| Crystal | Space group | Case | Method | Remark | Result |
|---|---|---|---|---|---|
| gaseous AlF(NH2)2 | - | name: diamidofluoroaluminium | B2GP-PLYP-D3(BJ)//ωB97X-D3(BJ) | not checked against measurements; the ion is at best metastable | adiabatic electron affinity -0.24 eV; anion VDE 0.66 eV |
| Hf0.5Zr0.5O2 in the tetragonal P42/nmc phase with 6.25% germanium substitution on the cation sublattice | - | clamped to the polar phase's (001) plane at +1% biaxial strain, in its own lowest orientation, one quasi-random Hf15Zr15Ge2O64 cell | r2SCAN+rVV10 | the tetragonal cell is distorted, and is tetragonal only on average | average AIM (Bader) charge of Ge 2.51 e; average AIM (Bader) charge of Hf 2.73 e; average AIM (Bader) charge of Zr 2.69 e; average AIM (Bader) charge of O -1.35 e |
| otherwise bare InP(001)(2×4) mixed-dimer surface | - | reaction AsH3(g) + Cl* → AsH2* + HCl(g) (exchange with a surface group; the molecule's H atom bonds to the surface group's Cl atom, and the rest of the molecule stays on the surface) at a surface In atom, a neighbouring P bears H, 2.77 nm² cell | RPBE//r2SCAN+rVV10 | not checked against measurements; the barrier may be largely the molecule's release from another site | activation barrier from the adsorbed state 0.89 eV; relative energy of the transition state (zero = separated reactants) 0.91 eV; reverse activation barrier measured from the adsorbed final state 0.02 eV; overall energy barrier including desorption (largest rise from any state to a later one) 0.97 eV |
| bare Cu(111) | - | reaction Ta(NMe2)5 → C10H29N5Ta* + H* (by C-H scission; Ta(NMe2)5 = pentakis(dimethylamido)tantalum) at a full inhibitor layer of acetic acid (bound by AcOH → C2H3O2* + ½ H2; 6.7 per nm²), 1.48 nm² cell | rev-vdW-DF2//r2SCAN+rVV10 | not checked against measurements; a product has no bond to the surface, and might desorb; the inhibitors move aside, over an unknown barrier | energy change of reaction from isolated reactants to adsorbed products 1.40 eV |
| wurtzite InN | P63mc | F on N's site | DD-RSH-CAM | a further charge may be stable; this method missed its lab check | highest stable charge state 2 e; lowest stable charge state 0.00 e |
| gaseous HOBr⁺ | - | doublet, cation of: hypobromous acid | ωB97X-D3(BJ) | - | harm. freq. (mode 1/3, ascending) 839 cm-1; harm. freq. (mode 2/3, ascending) 1204 cm-1; harm. freq. (mode 3/3, ascending) 3598 cm-1 |
| diamond cubic Si | - | defect pair of a Te substitutional and a Sn substitutional (Te_Si–Sn_Si), charge +2 | DFT-r2SCAN | such values missed their lab check; one k-point can split like atoms by about 0.3 eV; the frozen core may make Si's shifts 10 to 20% too large | average change in silicon 2p binding energy from its perfect-crystal value for 3 atoms 3.1 Å from the defect center (initial-state approximation) 0.56 eV; average change in silicon 2p binding energy from its perfect-crystal value for 3 atoms 3.3 Å from the defect center (initial-state approximation) 1.30 eV; average change in silicon 2p binding energy from its perfect-crystal value for 5 atoms 4.1 Å from the defect center (initial-state approximation) 0.65 eV; average change in silicon 2p binding energy from its perfect-crystal value for 3 atoms 4.8 Å from the defect center (initial-state approximation) 0.46 eV; average change in silicon 2p binding energy from its perfect-crystal value for 3 atoms 5.0 Å from the defect center (initial-state approximation) 0.59 eV |
| the gas-phase reaction Al(OiPr)3 → AlH(OiPr)2 + Me2CO | - | - | transition-state theory on ωB97M-V//PBE0-D3(BJ) | not checked against measurements; the saddle lies below the separated products | log10 of the high-pressure-limit rate constant in s⁻¹ at 200 °C -1.8; log10 of the high-pressure-limit rate constant in s⁻¹ at 300 °C 1.1; log10 of the high-pressure-limit rate constant in s⁻¹ at 400 °C 3.1 |
| tetragonal Al3Ti | I4/mmm, no. 139 | stoichiometric crystal, D022 structure | PBEsol + transition-state theory with r2SCAN vibrations | the same calculation in r2SCAN missed its lab check on diffusion in compounds | Ea of Al net-transport diffusivity (not tracer) at 300 °C, ⊥ c 3.12 eV; log10 of the mass-transport (not tracer) diffusion coefficient of Al in cm²/s at 100 °C in the basal plane -42.9; log10 of the mass-transport (not tracer) diffusion coefficient of Al in cm²/s at 300 °C in the basal plane -28.2; log10 of the mass-transport (not tracer) diffusion coefficient of Al in cm²/s at 400 °C in the basal plane -24.2 |
| gaseous TaF4(OH)⁺ | - | doublet, cation of: tetrafluoro(hydroxo)tantalum | ωB97X-D3(BJ) | - | highest Hirshfeld atomic spin density on any F atom 0.02; Hirshfeld spin density on the hydroxide ligand 0.96 |
| an isolated pair of neutral Sr and Rh atoms | - | lowest electronic state found, relative to the separate atoms | scalar-relativistic LDA | not checked against measurements | pair interaction energy at an interatomic distance of 0.3 Å 10255.1 eV; pair interaction energy at an interatomic distance of 0.35 Å 6942.1 eV; pair interaction energy at an interatomic distance of 0.4 Å 4935.3 eV; pair interaction energy at an interatomic distance of 0.45 Å 3469.9 eV; pair interaction energy at an interatomic distance of 0.5 Å 2489.0 eV; pair interaction energy at an interatomic distance of 0.6 Å 1391.9 eV |
| amorphous In-Ga-Zn oxide (In:Ga:Zn = 5:1:3) | - | In atom (bonded to 5 O at 2.05 to 2.17 Å), defect-free, quenched sample 3 | DFT-r2SCAN | such values missed their lab check, which had only other elements; a learned potential made the glass | C_Q (e²qQ/h) of ¹¹⁵In -177 MHz; quadrupole asymmetry parameter η 0.35 |